First-principles data

Mo6MnFeAl4C4 (Cm) | PBEsol | minimum first-shell distance around Mn 1.933 angstrom | largest Mn–ligand distance in the first coordination shell 1.935 angstrom
V2MnSn5Si (C2) | r²SCAN | minimum first-shell distance around Mn 2.555 angstrom | largest Mn–ligand distance in the first coordination shell 3.333 angstrom
NaAgMnTe2 (Cm) | r²SCAN | minimum first-shell distance around Mn 2.736 angstrom | largest Mn–ligand distance in the first coordination shell 3.162 angstrom
NbMn2Te6 (C2/m) | rVV10 | minimum first-shell distance around Mn 2.638 angstrom | largest Mn–ligand distance in the first coordination shell 2.742 angstrom
Ti8MnWCo2 (C2/m) | r²SCAN | minimum first-shell distance around Mn 2.543 angstrom | largest Mn–ligand distance in the first coordination shell 2.586 angstrom
Hf2ZrVMn2Si4 (Cm) | r²SCAN | minimum first-shell distance around Mn 2.216 angstrom | largest Mn–ligand distance in the first coordination shell 2.392 angstrom
MnNi10 (C2/m) | PBEsol | minimum first-shell distance around Mn 2.460 angstrom | largest Mn–ligand distance in the first coordination shell 2.471 angstrom
NaMnO2 (P2/c) | PBEsol | minimum first-shell distance around Mn 1.904 angstrom | largest Mn–ligand distance in the first coordination shell 1.920 angstrom
Ti4Mn3Pd (P4/mmm), uniaxially strained by -1.6% along [110] | r²SCAN (remark: doubtful: the cell may not be fully relaxed) | minimum first-shell distance around Mn 2.581 angstrom | largest Mn–ligand distance in the first coordination shell 2.675 angstrom
MnS6F2 (C2/m) | r²SCAN+rVV10 | minimum first-shell distance around Mn 2.156 angstrom | largest Mn–ligand distance in the first coordination shell 2.156 angstrom
hexagonal MnFeGe, uniaxially strained by +3% along [1-100] | r²SCAN (remark: doubtful: the cells may differ in a second way, such as a distortion that only some of them made, so their differences needn't come from the stated change) | minimum first-shell distance around Mn 2.603 angstrom